| compound | space group | case | functional | remark | result |
|---|---|---|---|---|---|
| (10-11)-oriented Pd3 Se8 surface | R-3, rhombohedral | - | r²SCAN+rVV10 | - | specific surface energy 0.4 J/m^2 |
| Ba2 Ir3 O8 | R-3m, rhombohedral | - | r2SCAN meta-GGA | the magnetic order is undecided | net spin moment 0.0 μB/atom |
| S1 Si1 Te1 | P21/c, monoclinic | - | an optimally tuned hybrid with spin-orbit coupling | - | computed energy gap 3.2 eV |
| (11-1)-oriented Ca2 Ga1 Pt2 surface | C2/c, monoclinic | - | DFT-LDA | - | specific surface energy 1.1 J/m^2 |
| Ba2SbH | P4/nmm | - | r²SCAN+rVV10 | - | shear elastic modulus 22 GPa; E 55 GPa |
| F2 O2 Sr2 | C2/m, monoclinic | - | r2SCAN meta-GGA | - | theoretical density 4.38 g/cc; formation energy ΔEcp relative to the most competing phases 22 meV/atom; E_coh 4.98 eV per atom |
| Ti6ON2 | P-31m | (2-1-11) surface | r2SCAN meta-GGA | - | electron work function 4.0 eV |
| CdAlAsSe | R3m | As on Se's site | the study of a defect (r²SCAN+rVV10, against HSE06's band edges, with one trapped carrier's self-interaction removed) | - | defect formation energy for a midgap Fermi level, minimized over the allowed atomic chemical potentials 0.53 eV |